Simulation summary

hybrid DFT (HSE06) run on MgO (Fm-3m), N on O's site, charge +2, spin 1/2, about C2v symmetry, nucleus: Mg with 5 O at 2.01 to 2.11 Å and 1 N at 2.33 Å, 2.33 Å from the atom with the most spin, mean of 2 alike (remark: this charge is never the stable one; the isotropic part lacks core polarization) finished: magnesium-25 hyperfine interaction along the principal axis of weakest coupling = 0.28 MHz, ²⁵Mg A-tensor eigenvalue ranked second by absolute value = 0.33 MHz, largest-magnitude principal value of the ²⁵Mg hyperfine tensor = -2.70 MHz